First-principles data

amorphous SiO2 with a methylated surface, used as a model of SiOCH, having 2.8 Si-CH3 and 1.4 OH per square nanometer, reaction CoCp(CO)2 → Co(C5H5)(CO)* + CO (CoCp(CO)2 = dicarbonyl(cyclopentadienyl)cobalt), cell footprint 1.45 nm² / optB88-vdW//r2SCAN+rVV10 (remark: r2SCAN+rVV10 missed its lab check on barriers; one patch of a glass that a learned potential made; the slab may have a lower form) / activation barrier (from the adsorbed state): 1.96 eV / transition-state energy (relative to the separated reactants): 1.02 eV
Mo2N (space group I41/amd, No. 141), substrate-free layer, 0.43 nm thick, parallel to the (100) plane, 2 monolayers, 300 K, transport along [001] / r2SCAN meta-GGA (remark: not checked against measurements) / ballistic conductance per width: 5.36 G₀/nm / ballistic conductance per cross-sectional area: 0.977 ×10¹⁵ S/m² / ratio to the bulk's ballistic conductance per area: 1.14 / ratio to the bulk's conductivity (at the same constant relaxation time): 0.831
hydroxylated m-HfO2(-111), OH_t = 2.3 nm⁻² and OH_br = 2.3 nm⁻² (t = terminal, br = bridging), reaction O-H* + SiMe3(NMe2) → O-SiMe3* + HNMe2 (first ligand exchange), cell cross-section 1.31 nm² parallel to the surface / r2SCAN+rVV10 (remark: this method missed its lab check on barriers; other bonds change too; the barrier may be largely the molecule's release from another site) / activation barrier (from the adsorbed state): 0.75 eV / transition-state energy (relative to the separated reactants): -0.51 eV / reverse barrier (from the adsorbed products): 1.00 eV / overall barrier (largest rise from any state to a later one, desorption included): 0.75 eV
am-In2O3, O atom (bonded to 4 In; 3.92 Å from the defect) at interstitial H (charge +1; as a hydroxyl; nearest metals In at 2.5 Å, In at 2.6 Å, In at 2.9 Å, In at 3.1 Å and In at 3.3 Å) / r2SCAN meta-GGA (remark: not checked against measurements; a learned potential made the glass; the structure isn't a minimum in HSE06; without the cell's charged background, about 0.2 eV higher per unit of positive charge; with the core hole its sign may differ) / initial-state O 1s binding-energy shift (relative to its element's mean in the defect-free film): -0.13 eV / initial-state O 1s binding-energy shift (relative to the same atom without the defect): 0.02 eV
the reaction CH2NH* → CH2* + NH* on Si-terminated PtSi(011) (axes b < a < c) / harmonic transition-state theory on rev-vdW-DF2 (remark: this method missed its lab check on barriers; the surface itself rearranges) / log10 of the backward rate constant in s⁻¹ (300 °C, per site at unit coverages): 6.0
gaseous ZrMeF3, name: trifluoro(methyl)zirconium / ωB97M-V//ωB97X-D3(BJ) / change in the cation's energy on relaxing from the neutral's geometry: -0.94 eV
gas-phase reaction cyclo[C(CH3)CH2CH2CH2CH] → cyclo[C(CH3)CHCH2CHCH] + H2 / rev-vdW-DF2//PBE0-D3(BJ) (remark: the same calculation in ωB97M-V missed its lab check on main-group barriers) / activation enthalpy at 298 K (one step): 208.2 kJ/mol
HfSiO4 (space group I41/amd), C migration by the interstitial mechanism, path: the lowest for long-range travel along one line, charge -2 / HSE06 hybrid DFT (remark: not checked against measurements) / migration barrier: 1.42 eV
beta-Si3N4, C_Si–H_i center, M_tot = 1 μ_B at q = 0, M_tot = 0 μ_B at q = -1, metastable state at q = 0 / DD-r2SCAN (remark: it has rearranged away from the named sites; one charge is never the lowest (negative U); such values missed their lab check) / vertical emission energy if radiative (electron capture at charge 0): 3.55 eV / vertical photoionization energy (electron release from charge -1): 5.51 eV / vertical emission energy if radiative (hole capture at charge -1): 1.44 eV / vertical photoionization energy (hole release from charge 0): 3.40 eV
reaction GeFCl3⁺(g) → GeCl3⁺(g) + F(g) / ωB97M-V//ωB97X-D3(BJ) (remark: not checked against measurements) / dissociation energy at 0 K: 1.88 eV
Ta2B (space group I4/mcm, No. 140) / r2SCAN meta-GGA (remark: the lattice has imaginary phonons at 295 K in one or more functionals) / lattice constant a: 5.786 Å / lattice constant c: 4.864 Å [experimental value: a = 5.783, c = 4.866 Å (C16 (CuAl2 type))]
pair of neutral Cs and Hg atoms in vacuum, lowest-energy electronic state found / scalar-relativistic r2SCAN / energy of the next electron configuration found above the lowest (1 Å apart): 0.20 eV / energy of the next electron configuration found above the lowest (1.1 Å apart): 0.58 eV / energy of the next electron configuration found above the lowest (1.2 Å apart): 0.85 eV / energy of the next electron configuration found above the lowest (1.8 Å apart): 0.88 eV / energy of the next electron configuration found above the lowest (2 Å apart): 0.69 eV / energy of the next electron configuration found above the lowest (2.2 Å apart): 0.51 eV
CHNC adsorption on Ni-terminated δ-Ni2Si(100), axes ordered b < a < c / optB88-vdW//rev-vdW-DF2 (remark: the same calculation in rev-vdW-DF2 missed its lab check) / formation energy (against CH4(g), NH3(g) and H2(g)): 4.01 eV
the reaction NH3* → NH2* + H* on Ru(0001) precovered with 2.0 tmm per nm², 1.02 nm² cell, tmm: trimethylenemethane / RPBE//rev-vdW-DF2 (remark: any barrier to entering the layer is left out) / energy of the transition state relative to the gas-phase reactant: 0.95 eV
hydrolytic Si–N scission by liquid H2O in a Si(NHSiH3)3-NH2 cluster representing silicon nitride, associative reaction in pure water with 3 more waters included explicitly / PBE0-D3(BJ)/SMD//B3LYP-D4 (remark: this method missed its lab check; the change with temperature is unreliable; ωB97M-V's Si-N barriers are far below those from measured etch rates) / log10 of the Eyring rate per bond in s⁻¹ (80 °C, in pure water): -0.6 / log10 of the Eyring rate per bond in s⁻¹ (160 °C, in pure water): 0.2
B3 AlP, Si_i / HSE06 hybrid DFT (remark: a lower state may be missing; a charge may not be stable; this method missed its lab check) / transition level above valence band (+2/+1): 1.40 eV / transition level below conduction band (+2/+1): 0.89 eV / transition level above valence band (+1/0): 1.54 eV / transition level below conduction band (+1/0): 0.74 eV
dissociative electron capture by gaseous IrH(PF3) to give Ir(PF3) + H⁻ / CCSD(T)//ωB97X-D3(BJ) (remark: not checked against measurements; includes a large, rough spin-orbit shift) / thermochemical threshold energy at 0 K: 2.11 eV
pair of neutral Ga and Rb atoms in vacuum, lowest electronic state found, relative to the separated-atom limit / scalar-relativistic CCSD(T) (remark: not checked against measurements) / interaction energy (0.9 Å apart): 208.6 eV / interaction energy (1 Å apart): 135.4 eV / interaction energy (1.1 Å apart): 90.56 eV / interaction energy (1.2 Å apart): 61.64 eV / interaction energy (1.3 Å apart): 42.41 eV / interaction energy (1.4 Å apart): 29.46 eV
NO* + * → N* + O* on Si-terminated tetragonal MoSi2(112), with * a surface site / harmonic transition-state theory on rev-vdW-DF2 (remark: this method missed its lab check on barriers; the surface itself rearranges) / log10 of the forward rate constant in s⁻¹ (200 °C): 11.7 / log10 of the forward rate constant in s⁻¹ (300 °C): 12.0 / log10 of the forward rate constant in s⁻¹ (400 °C): 12.2 / log10 of the backward rate constant in s⁻¹ (300 °C, per site at unit coverages): -11.4
interstitial H in amorphous In-Ga oxide (In:Ga = 1:5), charge -1, with H bonded to Ga at 1.65 Å, Ga at 1.72 Å, and 2.43 Å from the nearest O / r2SCAN meta-GGA (remark: a learned potential made the glass; this method's wavenumbers just missed their lab check) / highest harmonic wavenumber of H: 1831 cm-1 / Bader charge of H: -0.49 e
OH on Br-precovered Mo(110) (6.2 Br/nm²), 1.12 nm² of surface per periodic cell / rev-vdW-DF2 / net Bader charge on the adsorbate: -0.62 e / work function change on adsorption: -0.17 eV / highest harmonic wavenumber of the adsorbate: 3599 cm-1
YZnGe (space group P63/mmc, No. 194), r2SCAN-relaxed structure / r2SCAN+SOC + Boltzmann transport with a constant relaxation time (remark: the same calculation in r2SCAN missed its lab check on Hall coefficients for a constant mean free path; the mean Hall coefficient's sign depends on the scattering that is assumed) / ordinary weak-field Hall coefficient at 295 K (negative if electron-like) (field along a): 1.67 ×10⁻¹⁰ m³/C / ordinary weak-field Hall coefficient at 295 K (negative if electron-like) (field along c): 3.35 ×10⁻¹⁰ m³/C / ordinary weak-field Hall coefficient at 295 K (negative if electron-like) (averaged over directions): 2.23 ×10⁻¹⁰ m³/C
gas-phase reaction WCp(CO)2(NO) → W(CO)2(NO) + Cp / a collision-limit estimate on CCSD(T)//PBE0-D3(BJ) (remark: not checked against measurements; a large T1 diagnostic) / log10 of an upper bound on the high-pressure rate constant in s⁻¹ (200 °C): -41.4 / log10 of an upper bound on the high-pressure rate constant in s⁻¹ (300 °C): -30.5 / log10 of an upper bound on the high-pressure rate constant in s⁻¹ (400 °C): -22.9
amorphous InGaZnO4 of low density (5.24 g/cm³), O atom (bonded to 2 Ga and 1 Zn; 3.43 Å from the defect) at an O vacancy (charge +2; the missing O was bonded to 2 Ga and 1 Zn; nearest metals Ga at 2.3 Å, Ga at 2.8 Å, Zn at 3.4 Å and In at 4.0 Å) / r2SCAN meta-GGA (remark: not checked against measurements; a learned potential made the glass; without the cell's charged background, about 0.2 eV higher per unit of positive charge; with the core hole its sign may differ) / initial-state O 1s binding-energy shift (relative to its element's mean in the defect-free film): 0.57 eV / initial-state O 1s binding-energy shift (relative to the same atom without the defect): 0.59 eV
wurtzite-type Al0.67Sc0.33N with lanthanum substituted on 16.7% of the cation sites, no applied stress, one SQS realization with cell contents Al24Sc16La8N48 / HSE06 hybrid DFT (remark: not checked against measurements) / lattice constant a: 3.422 Å / lattice constant c: 5.154 Å
Si-terminated fluorite-type CoSi2(111) with one N adatom per surface cell, termination with the outermost layer 0.77 Å above the (Co) layer beneath it, 147 Å² surface supercell / r2SCAN meta-GGA / mean Co-N bond length between added atoms and the substrate: 1.96 Å / mean Si-N bond length between added atoms and the substrate: 1.73 Å
elementary step CHOH* + * → COH* + H* on θ-CuAl2(001) with Al termination / RPBE//rev-vdW-DF2 / activation barrier from the adsorbed reactant: 1.67 eV
a free-standing (011) film of 8 cation layers cut from monoclinic (P21/c) Hf0.5Zr0.5O2, Hf and Zr in alternate planes, with 1 × (O replaced by NH) on each face per 38 Å² cell / r2SCAN+rVV10 (remark: not checked against measurements; sensitive to the arrangement of H) / mean bond length of NH bound to 3 cations (at the face with the lower vacuum level): 2.32 Å / mean Bader charge of NH bound to 3 cations (at the face with the lower vacuum level): -1.23 e / mean bond length of O bound to 2 cations (at the face with the lower vacuum level): 1.98 Å / mean Bader charge of O bound to 2 cations (at the face with the lower vacuum level): -1.22 e / mean bond length of O bound to 3 cations (at the face with the lower vacuum level): 2.11 Å / mean Bader charge of O bound to 3 cations (at the face with the lower vacuum level): -1.32 e
the reaction CHCHC* + O* → CCHC* + OH* on Rh(211) / rev-vdW-DF2 (remark: this method missed its lab check; a much lower path may exist) / activation barrier from the separately adsorbed reactants: 1.54 eV
the aqueous cleavage of the Si-N bond of Si(NH2)3-NHSiH3 (a cluster model of silicon nitride) by HF, 3 further explicit waters, etchant at 1 mol/L, associative path / ωB97M-V/C-PCM//B3LYP-D4 (remark: this method missed its lab check; the change with temperature is unreliable; probably overstates the barrier, as another protonated group would leave first; ωB97M-V's Si-N barriers are far below those from measured etch rates) / log10 of the Eyring rate per bond in s⁻¹ (80 °C, 1 mol/L of etchant): 3.2
wurtzite Al0.75Sc0.25N doped with O (6.25% of anion sites), charge-compensated by cation vacancies (2.08% of cation sites), (0001) growth plane, 0% biaxial strain, one quasi-random Al35Sc12N45O3 simulation cell, free of domain walls / DFT (PBEsol) (remark: not checked against measurements) / elastic constant C11: 298 GPa / elastic constant C12: 141 GPa / elastic constant C13: 119 GPa / elastic constant C33: 227 GPa / elastic constant C44: 93 GPa
Hf (space group P63/mmc, No. 194), N hopping between interstitial positions, at the highest-energy saddle point for 3D diffusion, N coordinated by 3 Hf / r2SCAN meta-GGA / shortest N-Hf distance: 1.99 Å / distance of N from the nearest ideal Hf site: 1.78 Å / length of N's hop: 2.23 Å